First-principles data

binary-encounter-Bethe (BEB) theory on Hartree-Fock orbitals with an ωB97M-V threshold predicts that gaseous Sb(OMe)3 (name: trimethoxoantimony) (remark: not checked against measurements) has an electron-impact ionization rate coefficient (Maxwellian electrons, kT = 2 eV) of 2.5e-16 m³/s, an electron-impact ionization rate coefficient (Maxwellian electrons, kT = 3 eV) of 2.3e-15 m³/s, an electron-impact ionization rate coefficient (Maxwellian electrons, kT = 5 eV) of 1.7e-14 m³/s and an electron-impact ionization rate coefficient (Maxwellian electrons, kT = 10 eV) of 9.8e-14 m³/s.

r²SCAN+rVV10 predicts that pyrrole adsorbed on amorphous SiO2 with 4.1 OH per nm² (1.45 nm² cell) (remark: one patch of a glass that a learned potential made; the reference surface relaxed to a lower form; the slab has a lower form) has a change in the cell's dipole moment on adsorption (positive if its positive end points outward) of -0.12 e Å, a zero-point correction to the adsorption energy of 0.04 eV and a harmonic entropy of adsorption (250 °C, 1 bar) of -153 J/(mol K).

ωB97X-D3(BJ) predicts that gaseous BHEt2 (name: diethylborane) has a B-H distance (center to ligand) of 1.209 Å, a B-C distance (center to ligand) of 1.570 Å, a C-B-C angle of 123 degrees, a smallest C-B-H angle of 117 degrees and a largest C-B-H angle of 120 degrees.

ωB97M-V//ωB97X-D3(BJ) gives gaseous ZrBr⁺ (triplet, cation of: zirconium monobromide) (remark: the singlet is spin-contaminated, so the true gap is probably about twice this) an electronic energy of the singlet relative to the triplet of 0.16 eV.

HSE06 on r²SCAN+rVV10 geometries gives Hf$_{0.5}$Zr$_{0.5}$O$_2$, tetragonal, S.G. P42/nmc, 6.25% of cation sites occupied by Ce (clamped to the polar phase's (111) plane at +1% biaxial strain, in its own lowest orientation, one quasi-random Hf15Zr15Ce2O64 cell) (remark: the same calculation in r2SCAN+rVV10 missed its lab check) an energy relative to the polar Pca21 film of 41.7 meV per formula unit.

HSE06 hybrid DFT gives a chromium dopant on a silicon site in 4H-silicon carbide (4H polytype, charge 0, spin 1, on the quasi-cubic site of Si, about C3v symmetry, nucleus: C with 3 Si at 1.87 to 1.88 Å and 1 Cr at 1.94 Å, 1.94 Å from the atom with the most spin, mean of 3 alike) an isotropic ¹³C hyperfine coupling a of -22.2 MHz, an axial ¹³C hyperfine coupling b (A∥ = a + 2b) of -1.66 MHz, a net spin on the atom (in its Voronoi cell) of -0.070 electrons, a net s spin on the atom (in its PAW sphere) of -0.008 electrons and a net p spin on the atom (in its PAW sphere) of -0.053 electrons.

rev-vdW-DF2//r²SCAN+rVV10 gives the etch step *MoOF2 + *F → MoOF3(g) (the Mo is an adatom, and takes F from the terrace) on Mo(110) with 8.0×10¹⁴ cm⁻² F adsorbed on the terrace (1.12 nm² cell) (remark: not checked against measurements; a structure isn't fully relaxed; the open-shell product is less sure) a desorption energy of the gaseous product of 3.36 eV and a desorption energy of the gaseous product (from its lowest adsorbed form found) of 3.70 eV.

r2SCAN meta-GGA predicts that C-for-Si substitution at the (101) twin interface in MnP-type NiSi (one solute atom per 1.01 nm²) (remark: not checked against measurements; the fracture surfaces are metastable) has a Rice-Wang change in the work of separation per solute atom (negative if embrittling) (solute at its most stable site on either fracture surface) of -0.95 eV, a change in the work of separation per area (solute at its most stable site on either fracture surface) of -0.15 J/m² and a free-surface segregation energy from a substitutional site in bulk NiSi (negative if bound) (solute at its most stable site on either fracture surface) of -1.41 eV.

rev-vdW-DF2 predicts that H$_2$O on Ru(0001) has a shortest bond from adsorbate O to surface Ru of 2.28 Å and a O-H bond length within the adsorbate of 0.98 Å.

optB86b-vdW on r²SCAN geometries gives Cu on Ti's site in TiTaN2 in I41/amd (an ordered alloy) (remark: not checked against measurements) a solution energy (against bulk Cu and bulk Ti) of 4.12 eV.

ωB97X-D3(BJ) gives the MoCl$_5$···CH$_3$CH(CH$_3$)OH reactant complex on the gas-phase protonolysis pathway to Mo(CH$_3$CH(CH$_3$)O)Cl$_4$ + HCl (doublet) a Mo-Cl distance (bond that the reaction breaks) of 2.30 Å, a Mo-Cl Mayer bond order (bond that the reaction breaks) of 1.05, a H-O distance (bond that the reaction breaks) of 0.97 Å, a H-O Mayer bond order (bond that the reaction breaks) of 0.93, a Mo-O distance (bond that the reaction forms) of 2.25 Å and a Mo-O Mayer bond order (bond that the reaction forms) of 0.32.

HSE06 ΔSCF on r²SCAN+rVV10 geometries gives a surface Hf atom (bonded to 6 O, and to O of the adsorbate; 3.8 Å below the adsorbate-free surface's top heavy atom) beside reacted MoO2Cl2 (split into ClMoO2 (on Hf and O) and Cl (on Hf)) on a-HfO$_2$ with F coverage of 6.7 nm⁻² (coverage 0.84 per nm²) (remark: its lab check passed, but had no case like this; one small patch, and a learned potential made the glass; the surface is metastable, as it has a lower form; its calibration, in a metal, may not carry over; other products may be lower; less sure for a transition metal in a compound) a core-level Hf 4f7/2 binding energy (from the vacuum level of the adsorbate-free surface, calibrated to one measured line) of 22.11 eV.

r²SCAN+rVV10//rev-vdW-DF2 predicts that an adlayer of CH3C on Sc/Si-terminated ScSi(010) (axes c < a < b) (1.16 nm² cell) (remark: not checked against measurements) has a mean formation energy per adsorbate (0.9 per nm², against CH4(g) and H2(g)) of 2.20 eV, a mean formation energy per adsorbate (1.7 per nm², against CH4(g) and H2(g)) of 2.09 eV, a mean formation energy per adsorbate (2.6 per nm², against CH4(g) and H2(g)) of 2.14 eV, a mean formation energy per adsorbate (3.4 per nm², against CH4(g) and H2(g)) of 2.13 eV, a mean formation energy per adsorbate (4.3 per nm², against CH4(g) and H2(g)) of 2.12 eV and a mean formation energy per adsorbate (5.2 per nm², against CH4(g) and H2(g)) of 2.14 eV.

r²SCAN ΔSCF gives a vacancy on the sulfur sublattice next to an oxygen dopant on a sulfur site in 2H-molybdenum disulfide (2H polytype, at the measured lattice, charge 0, atom: S with 3 Mo at 2.40 to 2.43 Å, 3.1 Å from the defect) (remark: such values missed their lab check, which had only other elements) a core-level S 2p binding-energy shift (relative to the perfect crystal) of 0.01 eV, an initial-state part of the S 2p shift (relative to the perfect crystal) of 0.06 eV and a final-state (screening) part of the S 2p shift (relative to the perfect crystal) of -0.05 eV.

B3LYP-D4/C-PCM with no outer waters predicts that [VOF$_2$(HF)(H$_2$O)$_2$]+ in water (distorted octahedral, singlet) has a highest harmonic wavenumber of 3841 cm-1.

PBE0-D3(BJ)/SMD//B3LYP-D4 with no outer waters and a literature proton hydration energy predicts that the complexation equilibrium [ZrCl(OH)$_3$(H$_2$O)$_2$] + H⁺ + Cl⁻ ⇌ [ZrCl$_2$(OH)$_2$(H$_2$O)$_2$] + H$_2$O in aqueous medium (remark: not checked against measurements, and ωB97M-V/SMD's mean absolute error on binding constants is 8.1 log units) has a log10 of the equilibrium constant at 25 °C of 9.5.